Computed values

Calculations on the surface reaction cyclo[C(CCH)CHCH(O)CHCH](ads) → cyclo[C(CC)CHCH(O)CHCH](ads) + H(ads) on Ru(10-11) with harmonic transition-state theory on RPBE//rev-vdW-DF2 yield a log10 of the forward rate constant in s⁻¹ at 200 °C of 5.5, a log10 of the forward rate constant in s⁻¹ at 300 °C of 6.8, a log10 of the forward rate constant in s⁻¹ at 400 °C of 7.8 and a log10 of the site-normalized backward rate constant in s⁻¹ at unit coverages, 300 °C of 5.8.